DFT results

With LAK on r2SCAN geometries, we obtain for an In atom (bonded to 5 O; 3.92 Å from the defect) at an O vacancy (charge +2; the missing O was bonded to 2 Ga and 1 Zn; nearest metals Zn at 2.3 Å, Ga at 2.5 Å, Ga at 2.7 Å, In at 3.3 Å and Ga at 3.8 Å) in low-density amorphous InGaZnO4 (5.24 g/cm³) (remark: such values missed their lab check, which had only other elements; a learned potential made the glass; includes a lasting rearrangement of the glass) a ¹¹⁵In NQCC (C_Q) of 269 MHz.